Calculated properties

Q: What does r2SCAN+rVV10 give for Ni2PtBi6 in P-31m, no. 162?
A: The real permittivity ε′ at 633 nm is -15 and the imaginary part of the dielectric function at 633 nm is 35.

Task: estimate the r2SCAN+rVV10 result for CsRbPbS2 in C2/m, no. 12.
Answer: formation energy -1.00 eV atom⁻¹

Q: What does r2SCAN+rVV10 give for Y4InS2 in Cmcm, no. 63?
A: The R at λ = 450 nm is 39 %, the R at λ = 550 nm is 46 %, the R at λ = 633 nm is 44 % and the R at λ = 650 nm is 44 %.

Q: What does r2SCAN+rVV10 give for USe2O7 in P-1, no. 2?
A: The calculated bandgap energy is 2.54 eV.

Task: estimate the DFT (r2SCAN) result for K2SrSn4 in C2/c, no. 15.
Answer: average Bader volume of K 23.3 Å³, average Bader volume of Sr 22.7 Å³ and average Bader volume of Sn 42.6 Å³

Q: What does DFT (r2SCAN) give for Cu2AuZn8 in Imm2, no. 44?
A: The mean atomic volume is 14.1 A^3/atom.

Task: estimate the DFT (r2SCAN) result for hollandite-type BaRu6O12.
Answer: partial DOS of Ba 5d states at EF per eV and Ba atom 0.024, partial DOS of Ru 4d states at EF per eV and Ru atom 0.72 and partial DOS of O 2p states at EF per eV and O atom 0.096

Task: estimate the r2SCAN+rVV10 result for CsCuHfSe2S in Cmcm, no. 63.
Answer: centre of gravity of the occupied Se 4p states with respect to the top of the valence band -3.09 eV, sulfur 3p occupation number per atom 4.9 and centre of gravity of the occupied S 3p states with respect to the top of the valence band -3.79 eV

Task: estimate the r2SCAN+U result for CaFe3O5 in Cmcm, no. 63.
Answer: K0 170 GPa

Task: estimate the r2SCAN+rVV10 result for C3H7MgNO7 in P212121, no. 19.
Answer: average Bader charge of N -0.64 e, average Bader charge of H 0.35 e, average Bader charge of Mg 1.78 e, average Bader charge of C 1.72 e and average Bader charge of O -1.25 e

Task: estimate the r2SCAN shifted to the HSE06 gap result for Rb4RuH6 in R-3c, no. 167.
Answer: static index of refraction (electronic only) 1.83, high-frequency dielectric constant 3.34, refractive index at 589 nm 1.94, long-wavelength refractive-index anisotropy 0.008, birefringence value (Δn) at λ = 589 nm 0.011 and direct optical absorption onset E_onset at 1 μm⁻¹ 2.34 eV

Task: estimate the DFT (r2SCAN) result for stannite CZTSe.
Answer: Vzz(Cu) -1.11 ×10²¹ V/m², copper electric field gradient (EFG) asymmetry parameter 0.00, Cu NQCC (absolute value) 5.88 MHz, highest NQR transition frequency for Cu 2.94 MHz, Vzz(Zn) 0.06 ×10²¹ V/m² and zinc electric field gradient (EFG) asymmetry parameter 0.00

Q: What does DFT (r2SCAN) give for Pt2TaAl in P4/mmm, no. 123?
A: The platinum 5d occupation number per atom is 9.0, the occupied Pt 5d band centre relative to EF is -4.68 eV, the tantalum 5d occupation number per atom is 4.0, the occupied Ta 5d band centre relative to EF is -2.92 eV, the aluminum 3p occupation number per atom is 2.3 and the occupied Al 3p band centre relative to EF is -5.52 eV.

Task: estimate the DFT (r2SCAN) result for Ti6Nb5Pd in Immm, no. 71.
Answer: formation energy -0.04 eV atom⁻¹

Q: What does r2SCAN+rVV10 give for C8H7FO3 in C2, no. 5?
A: The a-axis hole mass mh,a is 1.6 m_e and the effective hole mass parallel to b is 3.2 m_e.

Q: What does DFT (r2SCAN) give for ZrCu3Ga in P21/m, no. 11?
A: The formation energy is -0.22 eV atom⁻¹.